DFT-PBE predicts that Hf2SnSiO8 (space group Cmm2) (+1.5% biaxial strain in the (010) plane, other dimensions held) has a mean nearest-neighbour distance of 1.947 Å, a distance from oxygen to the closest atom in its first coordination shell of 1.857 Å and a longest O–neighbour distance in the first coordination sphere of 2.126 Å.

DFT (r2SCAN) gives a sheet of CoBr2 a mean nearest-neighbour distance of 2.587 Å, a separation of the outermost nuclei along the surface normal of 2.851 Å, a lattice parameter a of 3.740 Å and an average distance from the Br site to its 3 nearest neighbors of 2.587 Å.